First-principles data

r²SCAN+rVV10 gives Na8O8H6 (P-1) a G of 18 GPa and a Young's modulus of elasticity of 46 GPa.
r2SCAN gives Ti5Si2Te2 (Cmce) a G of 69 GPa and a Young's modulus of elasticity of 170 GPa.